Calculated properties

Q: What does r2SCAN+rVV10 give for RbGdSiS4 (space group Pnma)?
A: The Gd NQCC (absolute value) is 386 MHz, the highest nuclear quadrupole resonance frequency of gadolinium is 217 MHz, the electric field gradient Vzz at Si is -1.06 ×10²¹ V/m² and the EFG asymmetry parameter η at the Si site is 0.32.

Task: estimate the r²SCAN result for HfCu2 (space group P6/mmm).
Answer: Cu NQCC (absolute value) 35.2 MHz and highest nuclear quadrupole resonance frequency of copper 17.6 MHz